First-principles data

r²SCAN predicts that AlCa$_2$ (C2/m, #12) has a nearest-neighbour Al–Al distance of 2.66 Å and a Ca–Al nearest-neighbor distance of 3.19 Å. r²SCAN+U gives ZnVO3 (Cmcm) a conduction-band effective mass of 2.30 m0. r²SCAN predicts that Ba$_3$In$_2$H$_6$P$_6$O$_{18}$ (R-3, #148) has a per-atom electron population of the occupied H(1s) states of 1.1, a mean energy of the filled hydrogen 1s states measured from the valence band edge of -3.56 eV, a per-atom electron population of the occupied P(3p) states of 1.5, a mean energy of the filled phosphorus 3p states measured from the valence band edge of -4.88 eV, a per-atom electron population of the occupied O(2p) states of 5.1 and a mean energy of the filled oxygen 2p states measured from the valence band edge of -2.21 eV. r²SCAN gives PaSc$_2$Na$_3$S$_6$ (C2/m, #12) an average net Bader charge per Na atom of 0.86 e, an average net Bader charge per Sc atom of 1.80 e, an average net Bader charge per Pa atom of 2.15 e and an average net Bader charge per S atom of -1.39 e. HSE06 gives RbAgSe (P-6m2) a calculated band gap of 1.0 eV. HSE06 gives HfAg$_2$Cs$_2$Te$_4$ (C222, #21) a calculated band gap of 2.1 eV. r²SCAN predicts that Pt$_8$As (I4/mmm, #139) has a real part of the dielectric function at 633 nm of -21 and an ε″(633 nm) of 37. r²SCAN shifted to the HSE06 gap predicts that Mg$_3$LaP$_3$ (R-3, #148) has a RI (long-wavelength limit) of 2.83, an optical permittivity ε$_{opt}$ of 7.98, a RI at 589 nm of 3.32, an optical anisotropy Δn in the long-wavelength limit of 0.113, a Δn(589 nm) of 0.297 and a direct optical absorption onset E$_{onset}$ at 1 μm⁻¹ of 2.31 eV. r²SCAN predicts that Cm$_4$Se$_7$S (P1, #1) has a zz component of the S electric-field-gradient tensor in its principal axis system of -2.92 ×10²¹ V/m², an asymmetry parameter η of the S EFG tensor of 0.55, a magnitude of C$_Q$(S) of 4.90 MHz and a position of the highest-frequency peak in the sulfur NQR spectrum of 2.57 MHz. r²SCAN gives GeSi$_2$S$_6$ (C2/c, #15) a K$_0$ of 28 GPa. r²SCAN+rVV10 shifted to the HSE06 gap predicts that C$_{26}$H$_{20}$N$_6$O$_{12}$ (P-1, #2) has a RI (long-wavelength limit) of 1.81, an optical permittivity ε$_{opt}$ of 3.28, a RI at 589 nm of 1.88, an optical anisotropy Δn in the long-wavelength limit of 0.392, a Δn(589 nm) of 0.442 and an Abbe's number of 16. r²SCAN+U predicts that Mg2MnHfO6 (R3) has a mean Bader basin volume V$_{Bader}$ of Mg of 4.7 Å^3, a mean Bader basin volume V$_{Bader}$ of Mn of 6.8 Å^3, a mean Bader basin volume V$_{Bader}$ of Hf of 9.9 Å^3 and a mean Bader basin volume V$_{Bader}$ of O of 13.0 Å^3.